{"formula": "Cu(HSeO3)2", "sg": "P21/c", "xc": "r2SCAN shifted to the HSE06 gap", "threshold energy for direct absorption of 1 per micrometer [eV]": 4.34, "calculated energy difference ΔE (absorption onset minus band gap) [eV]": 0.05, "threshold energy for direct absorption of 10 per micrometer [eV]": 4.34, "absorption coefficient at 589 nm from direct transitions [per μm]": 0.00, "maximum theoretical PV efficiency for a 0.5-micrometer-thick absorber (direct absorption only) [%]": 0.0}
{"formula": "C8H12Li2N2O13", "sg": "P21/m", "xc": "r2SCAN+rVV10 shifted to the HSE06 gap", "threshold energy for direct absorption of 1 per micrometer [eV]": 4.33, "calculated energy difference ΔE (absorption onset minus band gap) [eV]": 0.26, "threshold energy for direct absorption of 10 per micrometer [eV]": 4.67, "absorption coefficient at 589 nm from direct transitions [per μm]": 0.00, "maximum theoretical PV efficiency for a 0.5-micrometer-thick absorber (direct absorption only) [%]": 0.0}
{"formula": "C12H12ClNO5", "sg": "P21", "xc": "r2SCAN+rVV10 shifted to the HSE06 gap", "threshold energy for direct absorption of 1 per micrometer [eV]": 4.79, "calculated energy difference ΔE (absorption onset minus band gap) [eV]": 0.03, "threshold energy for direct absorption of 10 per micrometer [eV]": 4.95, "absorption coefficient at 589 nm from direct transitions [per μm]": 0.00, "maximum theoretical PV efficiency for a 0.5-micrometer-thick absorber (direct absorption only) [%]": 0.0}
{"formula": "Ca4PtO6", "sg": "R-3c", "xc": "r2SCAN shifted to the HSE06 gap", "threshold energy for direct absorption of 1 per micrometer [eV]": 4.38, "calculated energy difference ΔE (absorption onset minus band gap) [eV]": 0.18, "threshold energy for direct absorption of 10 per micrometer [eV]": 4.66, "absorption coefficient at 589 nm from direct transitions [per μm]": 0.00, "maximum theoretical PV efficiency for a 0.5-micrometer-thick absorber (direct absorption only) [%]": 0.0}
{"formula": "Li2PdO2", "sg": "Immm", "xc": "r2SCAN shifted to the HSE06 gap", "threshold energy for direct absorption of 1 per micrometer [eV]": 3.73, "calculated energy difference ΔE (absorption onset minus band gap) [eV]": 0.53, "threshold energy for direct absorption of 10 per micrometer [eV]": 3.81, "absorption coefficient at 589 nm from direct transitions [per μm]": 0.00, "maximum theoretical PV efficiency for a 0.5-micrometer-thick absorber (direct absorption only) [%]": 0.4}
{"formula": "K3CoH6", "sg": "Pnma", "xc": "r2SCAN shifted to the HSE06 gap", "threshold energy for direct absorption of 1 per micrometer [eV]": 4.42, "calculated energy difference ΔE (absorption onset minus band gap) [eV]": 0.16, "threshold energy for direct absorption of 10 per micrometer [eV]": 6.14, "absorption coefficient at 589 nm from direct transitions [per μm]": 0.00, "maximum theoretical PV efficiency for a 0.5-micrometer-thick absorber (direct absorption only) [%]": 0.0}
{"formula": "Gd3BiSn4O14", "sg": "R-3m", "xc": "r2SCAN shifted to the HSE06 gap", "threshold energy for direct absorption of 1 per micrometer [eV]": 5.31, "calculated energy difference ΔE (absorption onset minus band gap) [eV]": 0.80, "threshold energy for direct absorption of 10 per micrometer [eV]": 5.42, "absorption coefficient at 589 nm from direct transitions [per μm]": 0.00, "maximum theoretical PV efficiency for a 0.5-micrometer-thick absorber (direct absorption only) [%]": 0.0}
{"formula": "Na2Mo2O7", "sg": "P-1", "xc": "r2SCAN shifted to the HSE06 gap", "threshold energy for direct absorption of 1 per micrometer [eV]": 5.34, "calculated energy difference ΔE (absorption onset minus band gap) [eV]": 0.08, "threshold energy for direct absorption of 10 per micrometer [eV]": 5.43, "absorption coefficient at 589 nm from direct transitions [per μm]": 0.00, "maximum theoretical PV efficiency for a 0.5-micrometer-thick absorber (direct absorption only) [%]": 0.0}
{"formula": "KPb2LaCl8", "sg": "Pmmm", "xc": "r2SCAN+rVV10 shifted to the HSE06 gap", "threshold energy for direct absorption of 1 per micrometer [eV]": 4.78, "calculated energy difference ΔE (absorption onset minus band gap) [eV]": 0.44, "threshold energy for direct absorption of 10 per micrometer [eV]": 5.10, "absorption coefficient at 589 nm from direct transitions [per μm]": 0.00, "maximum theoretical PV efficiency for a 0.5-micrometer-thick absorber (direct absorption only) [%]": 0.0}
{"formula": "NaTlBr2", "sg": "R-3m", "xc": "r2SCAN+rVV10 shifted to the HSE06 gap", "threshold energy for direct absorption of 1 per micrometer [eV]": 3.97, "calculated energy difference ΔE (absorption onset minus band gap) [eV]": 0.44, "threshold energy for direct absorption of 10 per micrometer [eV]": 4.53, "absorption coefficient at 589 nm from direct transitions [per μm]": 0.00, "maximum theoretical PV efficiency for a 0.5-micrometer-thick absorber (direct absorption only) [%]": 0.1}
{"formula": "C17H15BrO4", "sg": "P-1", "xc": "r2SCAN+rVV10 shifted to the HSE06 gap", "threshold energy for direct absorption of 1 per micrometer [eV]": 4.62, "calculated energy difference ΔE (absorption onset minus band gap) [eV]": 0.00, "threshold energy for direct absorption of 10 per micrometer [eV]": 4.62, "absorption coefficient at 589 nm from direct transitions [per μm]": 0.00, "maximum theoretical PV efficiency for a 0.5-micrometer-thick absorber (direct absorption only) [%]": 0.0}
{"formula": "AcCoSbO6", "sg": "C2", "xc": "r2SCAN+U shifted to the HSE06 gap", "threshold energy for direct absorption of 1 per micrometer [eV]": 3.19, "calculated energy difference ΔE (absorption onset minus band gap) [eV]": 0.06, "threshold energy for direct absorption of 10 per micrometer [eV]": 3.54, "absorption coefficient at 589 nm from direct transitions [per μm]": 0.00, "maximum theoretical PV efficiency for a 0.5-micrometer-thick absorber (direct absorption only) [%]": 2.9}
{"formula": "K3Hg2SbO6", "sg": "C2/m", "xc": "r2SCAN shifted to the HSE06 gap", "threshold energy for direct absorption of 1 per micrometer [eV]": 3.13, "calculated energy difference ΔE (absorption onset minus band gap) [eV]": 0.39, "threshold energy for direct absorption of 10 per micrometer [eV]": 4.51, "absorption coefficient at 589 nm from direct transitions [per μm]": 0.00, "maximum theoretical PV efficiency for a 0.5-micrometer-thick absorber (direct absorption only) [%]": 2.5}
{"formula": "melilite-type Sr2CoGe2O7", "xc": "r2SCAN+U shifted to the HSE06 gap", "threshold energy for direct absorption of 1 per micrometer [eV]": 4.46, "calculated energy difference ΔE (absorption onset minus band gap) [eV]": 1.00, "threshold energy for direct absorption of 10 per micrometer [eV]": 5.44, "absorption coefficient at 589 nm from direct transitions [per μm]": 0.00, "maximum theoretical PV efficiency for a 0.5-micrometer-thick absorber (direct absorption only) [%]": 0.0}
{"formula": "BaNdGaO4", "sg": "P212121", "xc": "r2SCAN shifted to the HSE06 gap", "remark": "4f levels left out", "threshold energy for direct absorption of 1 per micrometer [eV]": 5.55, "calculated energy difference ΔE (absorption onset minus band gap) [eV]": 0.07, "threshold energy for direct absorption of 10 per micrometer [eV]": 6.31, "absorption coefficient at 589 nm from direct transitions [per μm]": 0.00, "maximum theoretical PV efficiency for a 0.5-micrometer-thick absorber (direct absorption only) [%]": 0.0}
{"formula": "orthorhombic CsCaI3", "sg": "Pnma", "xc": "r2SCAN shifted to the HSE06 gap+SOC", "threshold energy for direct absorption of 1 per micrometer [eV]": 4.92, "calculated energy difference ΔE (absorption onset minus band gap) [eV]": 0.07, "threshold energy for direct absorption of 10 per micrometer [eV]": 5.24, "absorption coefficient at 589 nm from direct transitions [per μm]": 0.00, "maximum theoretical PV efficiency for a 0.5-micrometer-thick absorber (direct absorption only) [%]": 0.0}